According to HSE06, rocksalt manganese selenide (remark: not the ground state) has a calculated Eg of 1.1 eV. Experimentally, it has a band gap of 2.5 eV (NaCl type).
According to PBEsol+D3(BJ), K4SnGeSe2Te2 (Pm) has a calculated Eg of 0.9 eV.
According to HSE06, SbRuO3 (R3c) (keeping the SbCrO3 lattice) has a calculated Eg of 0.0 eV.
At the r2SCAN level, Ga7As6P (I-4m2) shows an enthalpy of formation of -0.5 eV per atom.
According to PBEsol, α-LiFeO2-type lithium indium oxide has an enthalpy of formation of -1.8 eV per atom.
At the PET-OMat-S+D3(BJ) (machine-learned potential) level, Au2HPS4 (P1) shows an atomic volume of 20 Å³ per atom.
At the PBEsol level, TaAu5 (P-62m) shows a lowest zone-centre optic mode frequency (negative when imaginary) of 53.44 cm-1, a phonon-limited basal-plane resistivity at 300 K of 13.35 micro-ohm cm, a phonon-induced electrical resistivity in the c direction at 300 K of 16.12 micro-ohm cm, an electron-phonon coupling strength λ of 0.218 and a mean free path le of conduction electrons at 300 K of 12.77 nm.
At the PET-OMat-S+D3(BJ) (machine-learned potential) level, AgCaCoH6 (F-43m) shows a lowest zone-centre optic mode frequency (negative when imaginary) of 90.73 cm-1.
At the r2SCAN level, NbTaHf2Ge2 (P-4m2) shows a phonon-limited basal-plane resistivity at 300 K of 13.48 micro-ohm cm, a phonon-induced electrical resistivity in the c direction at 300 K of 37.22 micro-ohm cm, an electron-phonon coupling strength λ of 0.264 and a mean free path le of conduction electrons at 300 K of 11.91 nm.
According to r2SCAN, ZrZnAg2Te4 (I-4) has a D_calc of 5.677 g/cc, a mean nearest-neighbor separation of 2.706 angstrom, a cell length a of 6.402 angstrom, a unit-cell parameter c of 12.60 angstrom and an average distance from the Zr site to its 4 nearest neighbors of 2.767 angstrom.
According to HSE06, Cu2V (Immm) has a lowest zone-centre optic mode frequency (negative when imaginary) of 116.6 cm-1.
At the r2SCAN+rVV10 level, Pb5SnO8 (P-1) shows an electron effective mass m* of 0.90 m₀.
At the SevenNet-l3i5 (machine-learned potential) level, Rh3InSrBaO8 (R3m) shows a bulk elastic modulus of 97 GPa.
At the PBEsol level, BeGeSb2 (I-42d) shows a calculated Eg of 0.0 eV.
According to HSE06, In3NPSb (Cm) has an atomic volume of 25 Å³ per atom.
At the PBEsol+D3(BJ) level, Al2Zn2MgSr (P-3m1) shows an enthalpy of formation of -0.2 eV per atom.
At the r2SCAN+D4 level, Zn4LaBa (P6/mmm) (remark: doubtful: it includes the strain energy of another functional's geometry) shows an enthalpy of formation of -0.3 eV per atom.
According to r2SCAN, In2Au2MgSr (P-3m1) has a cell length a of 4.714 angstrom, a unit-cell parameter c of 7.571 angstrom, a D_calc of 8.381 g/cc and a mean nearest-neighbor separation of 2.918 angstrom.
At the r2SCAN+rVV10 level, V2AuCuO6 (R3) (remark: doubtful: it relaxed to a cell whose proportions differ from the given one's by over 8%) shows an atomic volume of 11 Å³ per atom.
At the PBEsol level, InAl3PSb3 (R3m) (on the lattice of GaAl3PSb3) (remark: without LO-TO splitting) shows a maximum zone-center phonon frequency (no LO-TO splitting) of 438 cm-1.
According to PBEsol+SOC, PtB (P63/mmc) has a calculated Eg of 0.0 eV.
At the DD-r2SCANH level, MgV2O2F8 (C2/m) shows a calculated Eg of 8.6 eV.
According to PBEsol, Ag2CaO4 (I41/a) (remark: without LO-TO splitting) has a maximum zone-center phonon frequency (no LO-TO splitting) of 610 cm-1.
At the PBEsol level, Ti2ZrTaN4 (Pmm2) shows a lowest zone-centre optic mode frequency (negative when imaginary) of 168.1 cm-1, an electron-phonon coupling strength λ of 0.451 and a mean free path le of conduction electrons at 300 K of 5.457 nm.